| formula | symmetry | method | remark | result |
|---|---|---|---|---|
| P6/mmm SrPd5(10-10)/P4mm BaTiO3(110) | - | r²SCAN+rVV10 | this method failed a lab check: work of separation | interfacial work of separation 1.16 J m⁻² |
| SnCu3Te4(101) surface | No. 121 | r²SCAN+rVV10 | - | electron work function 5.09 eV |
| R-3m MgCN2(01-12)/Pm-3m Ca3BiN(100) | - | r²SCAN+rVV10 | - | interfacial work of separation 0.851 J m⁻²; minimum distance across the interface d_min 2.10 Å; dipole-induced potential shift at the interface 0.620 eV |
| R-3 CaPtF6(01-12) on P63mc ZnO(11-20) | - | r²SCAN+rVV10 with HSE06 band edges | - | VBO (CaPtF6 − ZnO) -1.72 eV; CBO (CaPtF6 − ZnO) 0.401 eV |